Simulation summary

r2SCAN predicts that RhIr3Sb4Se4 (R3) has a modulus of rigidity (G) of 86 GPa and an elastic modulus (E) of 214 GPa.
r2SCAN predicts that Sc2NH2 (P-3m1) has a modulus of rigidity (G) of 108 GPa and an elastic modulus (E) of 259 GPa.
r2SCAN predicts that PdPt2 (P63/mmc) has a modulus of rigidity (G) of 49 GPa and an elastic modulus (E) of 138 GPa.
r2SCAN+U predicts that Rb4Cu2HgO4 (C2/m) has a modulus of rigidity (G) of 11 GPa and an elastic modulus (E) of 29 GPa.
PBEsol predicts that molybdenum nitride (Mo3N4) (Pnnm) has a modulus of rigidity (G) of 198 GPa and an elastic modulus (E) of 486 GPa.
r2SCAN predicts that Ni4SiB (P21/m) has a modulus of rigidity (G) of 70 GPa and an elastic modulus (E) of 191 GPa.
r2SCAN+rVV10 predicts that Mg2Hf2Te4IBr3 (P3m1) has a modulus of rigidity (G) of 15 GPa and an elastic modulus (E) of 37 GPa.
LDA gives the Cu-In compound Cu3In (I4/mmm) a modulus of rigidity (G) of 36 GPa and an elastic modulus (E) of 99 GPa.
PBEsol predicts that the Ti-Cu compound Ti3Cu (Pm-3n) has a modulus of rigidity (G) of 59 GPa and an elastic modulus (E) of 155 GPa.
r2SCAN gives RbZnIn2P3 (P42/mmc) a modulus of rigidity (G) of 19 GPa and an elastic modulus (E) of 50 GPa.
r2SCAN+rVV10 gives barium thorium gold antimonide (Ba3Th3Au6Sb8) (R3) a modulus of rigidity (G) of 36 GPa and an elastic modulus (E) of 93 GPa.
r2SCAN+U predicts that magnesium vanadium oxide (Mg4VO5) (P-3m1) has a modulus of rigidity (G) of 128 GPa and an elastic modulus (E) of 308 GPa.
PBEsol gives yttrium platinum oxide (YPt3O6) (Cmmm) a modulus of rigidity (G) of 62 GPa and an elastic modulus (E) of 169 GPa.
r2SCAN+rVV10 gives ordered K0.5Li0.5C (Pnma) a modulus of rigidity (G) of 12 GPa and an elastic modulus (E) of 32 GPa.
r2SCAN predicts that the Ca-In-Sn compound CaInSn2 (P4/mmm) has a modulus of rigidity (G) of 15 GPa and an elastic modulus (E) of 41 GPa.
r2SCAN+rVV10 gives cobalt aluminum rhodium sulfide (Co2AlRh3S8) (P4332) a modulus of rigidity (G) of 52 GPa and an elastic modulus (E) of 134 GPa.
r2SCAN gives Pt6AsS11 (P2/m) a modulus of rigidity (G) of 36 GPa and an elastic modulus (E) of 91 GPa.
r2SCAN gives copper magnesium indium sulfide (Cu2MgIn2S5) (Cm) a modulus of rigidity (G) of 25 GPa and an elastic modulus (E) of 67 GPa.
r2SCAN gives Au (I-43d) a modulus of rigidity (G) of 20 GPa and an elastic modulus (E) of 57 GPa. Experiment gives Au (fcc, Fm-3m) a shear modulus of 27 GPa and a Young's modulus of 80 GPa (293 K).
r2SCAN predicts that magnesium iron arsenide (MgFe2As2) (P-4m2) has a modulus of rigidity (G) of 20 GPa and an elastic modulus (E) of 53 GPa.
r2SCAN+U predicts that natrotantite (Na2Ta4O11) (no spin) has a modulus of rigidity (G) of 57.8 GPa and an elastic modulus (E) of 155 GPa.
r2SCAN predicts that Al4SiO8 (C2/m) has a modulus of rigidity (G) of 119 GPa and an elastic modulus (E) of 300 GPa.
r2SCAN predicts that Sr2Y3N3H4 (I4/mmm) has a modulus of rigidity (G) of 69 GPa and an elastic modulus (E) of 164 GPa.
r2SCAN gives zinc aluminum tin nitride (ZnAl2SnN4) (Pc) a modulus of rigidity (G) of 99 GPa and an elastic modulus (E) of 251 GPa.